{"compound": "In3GaTi2O10", "space_group": "P2_1, #4", "method": "r2SCAN+U, of the electrons alone, at long wavelengths", "refractive index": 2.240, "birefringence": 0.143}
{"compound": "BaGa3Sn", "space_group": "I4mm, #107", "method": "r2SCAN+rVV10", "density [g/cm³]": 6.30, "energy above competing phases [meV/atom]": 13, "cohesive energy [eV/atom]": 3.45, "states at Fermi level [per eV per atom]": 0.23}
{"compound": "Sc3Mg2Pd3", "space_group": "P6_3/mcm, #193", "method": "r2SCAN, harmonic", "lowest optical phonon at Γ (negative if imaginary) by r2SCAN [cm⁻¹]": 46, "highest phonon at Γ without the LO shift by r2SCAN [cm⁻¹]": 395, "lowest phonon among the waves that double the cell (negative if imaginary) by r2SCAN [cm⁻¹]": 48, "most imaginary phonon (negative, or 0 if there is none) by r2SCAN [cm⁻¹]": 0, "top of the phonon spectrum by r2SCAN [cm⁻¹]": 396, "mean phonon frequency by r2SCAN [cm⁻¹]": 159}
{"compound": "Cu2BeSiTe4", "space_group": "I-42m, #121", "method": "r2SCAN+rVV10", "lattice thermal conductivity in its best direction at 300 K by the Boltzmann equation in r2SCAN [W/(m K)]": 15.86}
{"compound": "LaI2", "space_group": "I4/mmm, #139", "method": "Eliashberg theory (on r2SCAN's linear response, with PBEsol's spin-orbit correction)", "product of λ and the phonons' mean square energy [meV²]": 21.7, "logarithmic mean energy of the phonons that couple in r2SCAN, with any correction for spin-orbit coupling [meV]": 9.6}
{"compound": "BeAl2SiN4", "space_group": "I-42m, #121", "method": "DD-r2SCANH", "calculated band gap [eV]": 5.71}
{"compound": "BaNiF4", "space_group": "Cmc2_1, #36", "method": "r2SCAN+U", "energy of formation [eV/atom]": -3.27}
{"compound": "Cd2Sn3O8", "space_group": "C2/m, #12", "system": "wavelength: 300, thickness: 2000, diameter: 80, bias: 5, gap: HSE06, bands: semilocal", "method": "AMSET (on r2SCAN's bands)", "mobility of electrons in the photodiode [cm²/(V s)]": 161.8, "mobility of holes in the photodiode [cm²/(V s)]": 5.4}